Calculated properties

MoRu₂Co₃ (space group P3m1) by MACE-MPA-0 (machine-learned potential) → volume per atom 12.9 A^3/atom
W₃MoO₁₂ (space group Pmm2), -0.75% biaxial strain parallel to (100) by DFT-PBEsol → volume per atom 13.8 A^3/atom